First-principles data

HSE06 hybrid DFT predicts that Cd(ClO4)2 in P-3m1, trigonal has a calculated E_gap of 5.35 eV.
r2SCAN meta-GGA predicts that CoCu5AgBe3 in P4mm has a calculated E_gap of 0.00 eV.
HSE06 hybrid DFT gives Gd2ZrO5 in Cmcm, orthorhombic a calculated E_gap of 5.48 eV.
HSE06+D3 gives ordered Sn0.75Ge0.25S2 in P-3m1, trigonal a calculated E_gap of 1.94 eV.
HSE06 hybrid DFT gives Zn8Si18O41(BO3)2 in C2, monoclinic a calculated E_gap of 5.79 eV.
HSE06 hybrid DFT gives PdPt4S5 in P4_2/m, tetragonal a calculated E_gap of 1.52 eV.
HSE06 hybrid DFT predicts that ZnIn2Ga2O7 in P6_3mc, hexagonal has a calculated E_gap of 3.01 eV. In experiments on ZnIn2Ga2O7 (amorphous), the band gap is 3.3 eV (film, nominal composition from sputtering target).
HSE06 hybrid DFT predicts that WSi12P6 in R-3, rhombohedral has a calculated E_gap of 0.00 eV.